Calculated properties

Crystal & Symmetry & System & Method & Remark & Electron affinity [eV] \\
\hline
ZrSeS2 & P21/m & (102) surface, ending in half a plane of S over half a plane of S, Zr, half a plane of S, Se, Se, half a plane of S and Zr, from the bulk band edges & r2SCAN+rVV10 & - & 4.53 \\
HgCd2S3 & Cmc21 & (100) surface, ending in CdS over HgS, from the bulk band edges & r2SCAN+rVV10 & - & 5.04 \\
hafnium zirconium oxide (Hf$_7$ZrO$_{16}$) & P$\bar{1}$ & (0 0 1) surface plane, terminated by 2 O, with 2 Hf, 2 O, 2 O and HfZr beneath, from the bulk band edges & r²SCAN & - & 2.40 \\
barium thulium indium selenide (Ba$_2$TmInSe$_5$) & Cmc2$_1$ & (1 0 0) surface plane, terminated by half a layer of Ba$_2$TmInSe$_5$, with Ba$_2$TmInSe$_5$ beneath, from the bulk band edges & HSE & 4f levels left out & 3.19 \\
Sr$_6$MnIn(BO$_3$)$_6$ (1 $\bar{1}$ 2) & P$\bar{1}$ & O-terminated, with O, 2 O, B and Sr beneath, from the bulk band edges & HSE & - & 3.28 \\
Tl5Te2Cl & I4/mcm & (110) surface, ending in half a plane of Tl4Te2 over 2 Tl, from the bulk band edges & HSE & - & 3.91 \\
Te$_2$O$_3$F$_2$ (1 $\bar{1}$ 0) & P$\bar{1}$ & O-terminated, with O and TeF beneath, from the bulk band edges & r2SCAN+rVV10 & - & 2.87 \\
Cu2CdSnTe3Se & Cm & (010) surface, ending in Cu over 2 Te, from the bulk band edges & r2SCAN+rVV10 & - & 5.15 \\
magnesium indium nitride (MgIn$_2$N$_2$) & R$\bar{3}$m & (0001) surface plane, In-terminated, with N beneath, from the bulk band edges & HSE & - & 4.43 \\
CuGaSeS (1 1 0) & Cc & Se-terminated, with Ga beneath, from the bulk band edges & HSE & - & 3.97 \\
indium aluminum phosphide (InAlP$_2$) & I$\bar{4}$2d & (1 1 0) surface plane, P-terminated, with InAl beneath, from the bulk band edges & r²SCAN & - & 3.71 \\
PdZrF6 & R-3 & (01-12) surface, ending in F over 2 F, from the bulk band edges & r²SCAN & - & 5.85 \\
copper nickel vanadium oxide (CuNiV$_4$O$_{12}$) & C2 & (1 0 0) surface plane, terminated by 4 O, with 2 V and O beneath, from the bulk band edges & HSE & - & 6.24 \\
Mg$_3$PdO$_2$(BO$_3$)$_2$ (1 0 0) & C2/m & O-terminated, with Mg, O and B beneath, from the bulk band edges & HSE & - & 4.66 \\
C6H6CuN8O4 & P21/c & (001) surface, ending in N (out of ON2) over N, CH, ON (out of ON2) and N, from the bulk band edges & HSE & - & 4.06 \\
calcium bismuth copper selenide (CaBiCuSe$_3$) & P2$_1$/m & (0 0 1) surface plane, Se-terminated, with BiSe beneath, from the bulk band edges & r2SCAN+rVV10 & - & 3.79 \\
lanthanum beryllium indium sulfide (La$_3$BeInS$_7$) & P6$_3$ & (10$\bar{1}$0) surface plane, terminated by half a layer of In, with S beneath, from the bulk band edges & HSE & - & 3.12 \\
CaYCuS3 & Cmcm & (011) surface, ending in Cu over S, from the bulk band edges & HSE & - & 4.24 \\
Pb$_6$O$_4$(BO$_3$)(NO$_3$) & Pmmn & (0 0 1) surface plane, terminated by 2 O, with N beneath, from the bulk band edges & HSE & - & 2.95 \\
SrAg2SnSe2S2 & C2 & (20-1) surface, ending in half a plane of Sr over S, from the bulk band edges & r2SCAN+rVV10 & - & 3.08 \\
α-niobium dioxide (1 0 0) & I4$_1$/a & O-terminated, with O and Nb beneath, from the bulk band edges & HSE & - & 3.58 \\
TlLuSe2 & R-3m & (0001) surface, ending in half a plane of Tl over Se, from the bulk band edges & HSE & - & 2.15 \\
gold rhodium sulfide (AuRhS$_2$) & R$\bar{3}$m & (11$\bar{2}$0) surface plane, AuRhS$_2$-terminated, with AuRhS$_2$ beneath, from the bulk band edges & HSE & - & 4.60 \\
praseodymium holmium sulfide (PrHo$_3$S$_6$) & P2$_1$/m & (0 0 1) surface plane, S-terminated, with HoS beneath, from the bulk band edges & HSE & 4f levels left out & 3.81 \\
AgHgPS$_4$ (0 0 1) & Pc & terminated by half a layer of Hg, with S beneath, from the bulk band edges & HSE & - & 3.93 \\
SrCa3IrO6 & C2 & (010) surface, ending in 2 Sr over 2 O, from the bulk band edges & HSE & - & 1.44 \\
K2AgBi & Cmcm & (110) surface, ending in K over Bi, from the bulk band edges & HSE & - & 1.59 \\
langasite-type STGS (10$\bar{1}$0) & - & O-terminated, with Sr beneath, from the bulk band edges & r²SCAN & - & 2.55 \\
MnSeO$_3$ (manganese selenite) & P2$_1$/c & (0 1 1) surface plane, O-terminated, with Mn and SeO$_2$ beneath, from the bulk band edges & HSE & - & 1.58 \\
LaVO$_4$ (lanthanum vanadate) & P2$_1$/c & (1 0 2) surface plane, terminated by 2 O (out of LaVO$_4$), with LaVO$_2$ (out of LaVO$_4$) and LaVO$_4$ beneath, from the bulk band edges & HSE & - & 3.30 \\
AlGeP (10$\bar{1}$1) & P3m1 & Ge-terminated, with Al beneath, from the bulk band edges & HSE & - & 3.74 \\
mercury zinc sulfide (HgZn$_3$S$_4$) & Pmn2$_1$ & (1 1 0) surface plane, S-terminated, with Zn and S beneath, from the bulk band edges & HSE & - & 4.10 \\